{"compound": "α-quartz silica", "space_group": "No. 154", "system": "complex formed by carbon at the oxygen position and boron at the silicon position (C_{O}–B_{Si}), charge state +1", "method": "DFT (r2SCAN)", "q_Bader(Si) for one atom 4.1 Å from the defect center [e]": 3.24, "q_Bader(O) for one atom 4.1 Å from the defect center [e]": -1.59, "q_Bader(O) for one atom 4.3 Å from the defect center [e]": -1.61, "q_Bader(O) for one atom 4.4 Å from the defect center [e]": -1.61}
{"compound": "bare Si(100), with buckled dimers (p(2×2))", "system": "surface Si atom (bonded to 3 Si, and to Cl of the adsorbate; 0.3 Å below the adsorbate-free surface's top heavy atom) beside reacted Si2Cl6 (split into Cl5Si2 (on Si) and Cl (on Si)), coverage 0.85 per nm²", "method": "r²SCAN on r²SCAN+rVV10 geometries", "remark": "other products may be lower", "Bader effective charge of silicon in the ground state [e]": 0.56, "net Bader charge of the core-ionized silicon atom, core-hole charge included [e]": -0.51}